When an O atom (bonded to 3 Ga; 2.98 Å from the defect) at interstitial H (charge -1; as H on metal; nearest metals Zn at 1.6 Å, Zn at 1.7 Å, Zn at 2.9 Å, Ga at 3.0 Å and Zn at 3.2 Å) in amorphous GaZnO_x (Ga/Zn = 1/2) is calculated with r2SCAN (remark: such values missed their lab check; a learned potential made the glass; usually not the lowest form at this charge), the C_Q(¹⁷O) is 6.07 MHz and the EFG asymmetry parameter η is 0.20.

When an O atom (bonded to 1 Ga and 2 Zn at 1.87 to 1.98 Å) in InGaZnO₄ in a low-density amorphous state at 4.75 g/cm³ (quenched sample no. 4, free of defects) is calculated with LAK on r²SCAN geometries (remark: such values missed their lab check; a learned potential made the glass), the C_Q(¹⁷O) is 4.05 MHz.

When an O atom (bonded to 3 Ga at 1.86 to 1.92 Å) (the 2nd highest in coupling of 3 such) in amorphous GaZnO_x (Ga/Zn = 2/1) (quenched sample no. 1, free of defects) is calculated with r2SCAN (remark: such values missed their lab check; a learned potential made the glass), the C_Q(¹⁷O) is 6.11 MHz and the EFG asymmetry parameter η is 0.32.

When an O atom (bonded to 1 In and 3 Zn; 3.02 Å from the defect) at an O vacancy (charge 0; the missing O was bonded to 1 In, 1 Ga and 2 Zn; nearest metals Ga at 1.5 Å, In at 2.0 Å, Zn at 2.1 Å, Zn at 2.8 Å and Zn at 2.9 Å) in non-crystalline In–Ga–Zn oxide with [In]:[Ga]:[Zn] = 5:1:6 is calculated with HSE06 on r²SCAN geometries (remark: such values missed their lab check; a learned potential made the glass), the C_Q(¹⁷O) is 1.53 MHz.

When an O atom (bonded to 3 In and 1 Ga; 2.52 Å from the defect) at an O vacancy holding one H (charge -1; as H on metal; the missing O was bonded to 1 In and 2 Ga; nearest metals Ga at 2.0 Å, In at 2.1 Å, Ga at 2.2 Å, Ga at 2.6 Å and Ga at 3.4 Å) in non-crystalline In–Ga–Zn oxide with [In]:[Ga]:[Zn] = 2:3:1 is calculated with HSE06 on r²SCAN geometries (remark: such values missed their lab check; a learned potential made the glass; it may ionize in a larger cell; metals trap two of the electrons, and in HSE06 such forms are almost never as stable as charge +1; the sign means little, as η is near 1), the C_Q(¹⁷O) is 3.60 MHz.

When an O atom (neighbours Ga at 1.89 Å (which has 4 O), Ga at 2.11 Å (5 O), In at 2.16 Å (5 O), Zn at 2.17 Å (4 O); 1.68 Å from the defect) at an O vacancy (charge +2; the missing O was bonded to 1 In, 1 Ga and 1 Zn; nearest metals Zn at 2.0 Å, Ga at 2.5 Å, In at 2.5 Å, Zn at 3.2 Å and Ga at 3.6 Å) in non-crystalline In–Ga–Zn oxide with [In]:[Ga]:[Zn] = 4:2:3 is calculated with HSE06 on r²SCAN geometries (remark: such values missed their lab check; a learned potential made the glass), the C_Q(¹⁷O) is 2.91 MHz and the EFG asymmetry parameter η is 0.51.

When an O atom (bonded to 3 In at 2.04 Å) in amorphous InGaO_x (In/Ga = 3/1) (quenched sample no. 1, free of defects) is calculated with LAK on r²SCAN geometries (remark: such values missed their lab check; a learned potential made the glass), the C_Q(¹⁷O) is 4.36 MHz.

When an O atom (bonded to 1 Ga and 2 Zn; 3.22 Å from the defect) at an O vacancy (charge +2; the missing O was bonded to 2 Ga and 2 Zn; nearest metals Zn at 2.4 Å, Ga at 2.4 Å, Zn at 2.5 Å, Ga at 3.0 Å and Zn at 3.1 Å) in non-crystalline In–Ga–Zn oxide with [In]:[Ga]:[Zn] = 1:3:6 is calculated with r2SCAN (remark: such values missed their lab check; a learned potential made the glass), the C_Q(¹⁷O) is 4.92 MHz and the EFG asymmetry parameter η is 0.58.

We ran HSE06 on r²SCAN geometries on an O atom (bonded to 3 In and 1 Ga; 3.90 Å from the defect) at interstitial H (charge -1; as H on metal; nearest metals In at 1.8 Å, Ga at 2.6 Å, Zn at 2.7 Å, Zn at 2.7 Å and In at 2.7 Å) in non-crystalline In–Ga–Zn oxide with [In]:[Ga]:[Zn] = 2:1:1 (remark: such values missed their lab check; a learned potential made the glass; usually not the lowest form at this charge; includes a lasting rearrangement of the glass) and found that its C_Q(¹⁷O) is 2.72 MHz.

We ran HSE06 on r²SCAN geometries on an O atom (bonded to 4 In at 2.16 to 2.44 Å) in In₂O₃ (amorphous) (quenched sample no. 3, free of defects) (remark: such values missed their lab check; a learned potential made the glass) and found that its C_Q(¹⁷O) is 3.08 MHz.

When an O atom (bonded to 1 In and 3 Zn; 3.59 Å from the defect) at interstitial H (charge -1; as a hydroxyl; nearest metals Zn at 2.4 Å, Zn at 2.4 Å, In at 2.5 Å, In at 2.6 Å and Zn at 3.4 Å) in amorphous In-Zn oxide (In:Zn = 1:3) is calculated with r2SCAN (remark: such values missed their lab check; a learned potential made the glass; it may ionize in a larger cell; metals trap two of the electrons, and in HSE06 such forms are almost never as stable as charge +1), the C_Q(¹⁷O) is -2.85 MHz and the EFG asymmetry parameter η is 0.81.

We ran r²SCAN with semicore states on an O atom (bonded to 2 In and 1 Ga at 1.87 to 2.07 Å) in non-crystalline In–Ga–Zn oxide with [In]:[Ga]:[Zn] = 1:3:2 (quenched sample no. 7, free of defects) (remark: such values missed their lab check; a learned potential made the glass) and found that its C_Q(¹⁷O) is 5.27 MHz.

When an O atom (bonded to 2 In and 2 Zn; to 2 In and 3 Zn without the defect; 2.72 Å from the defect) at an O vacancy holding one H (charge -1; as H on metal; the missing O was bonded to 3 In and 1 Zn; nearest metals In at 1.9 Å, Zn at 2.3 Å, In at 2.3 Å, In at 2.5 Å and In at 3.7 Å) in amorphous In-Ga-Zn oxide (In:Ga:Zn = 5:1:3) is calculated with LAK on r²SCAN geometries (remark: such values missed their lab check; a learned potential made the glass; it may ionize in a larger cell; metals trap two of the electrons, and in HSE06 such forms are almost never as stable as charge +1), the C_Q(¹⁷O) is 1.37 MHz.

We ran LAK on r²SCAN geometries on an O atom (bonded to 3 In and 1 Zn at 2.01 to 2.24 Å) in amorphous In-Zn oxide (In:Zn = 1:2) (defect-free, quenched sample 2) (remark: such values missed their lab check; a learned potential made the glass) and found that its C_Q(¹⁷O) is 3.02 MHz.

We ran r2SCAN on an O atom (bonded to 3 Ga; 2.89 Å from the defect) (the higher in coupling of 2 such) at an O vacancy (charge 0; the missing O was bonded to 4 Ga; nearest metals Ga at 1.4 Å, Ga at 2.0 Å, Ga at 2.1 Å, Ga at 2.2 Å and Ga at 3.4 Å) in amorphous Ga2O3 (remark: such values missed their lab check; a learned potential made the glass) and found that its C_Q(¹⁷O) is 5.69 MHz and its EFG asymmetry parameter η is 0.62.

When an O atom (bonded to 1 In and 2 Ga; 2.67 Å from the defect) at an O vacancy (charge +2; the missing O was bonded to 2 In and 1 Ga; nearest metals In at 2.3 Å, In at 2.4 Å, Ga at 2.6 Å, Zn at 3.4 Å and Ga at 3.5 Å) in non-crystalline In–Ga–Zn oxide with [In]:[Ga]:[Zn] = 3:1:2 is calculated with HSE06 on r²SCAN geometries (remark: such values missed their lab check; a learned potential made the glass), the C_Q(¹⁷O) is 3.37 MHz.

We ran r2SCAN on an O atom (bonded to 3 Ga; 3.26 Å from the defect) at interstitial H (charge -1; as a hydroxyl; nearest metals Ga at 2.4 Å, Ga at 2.5 Å, Ga at 2.9 Å, In at 3.1 Å and Ga at 3.3 Å) in non-crystalline In–Ga–Zn oxide with [In]:[Ga]:[Zn] = 1:4:1 (remark: such values missed their lab check; a learned potential made the glass; metals trap two of the electrons, and in HSE06 such forms are almost never as stable as charge +1) and found that its C_Q(¹⁷O) is 4.88 MHz and its EFG asymmetry parameter η is 0.41.

We ran r2SCAN on an O atom (bonded to 2 In and 1 Ga at 1.83 to 2.16 Å) in non-crystalline In–Ga–Zn oxide with [In]:[Ga]:[Zn] = 1:1:2 (quenched sample no. 4, free of defects) (remark: such values missed their lab check; a learned potential made the glass; the sign means little, as η is near 1) and found that its C_Q(¹⁷O) is -4.29 MHz and its EFG asymmetry parameter η is 0.92.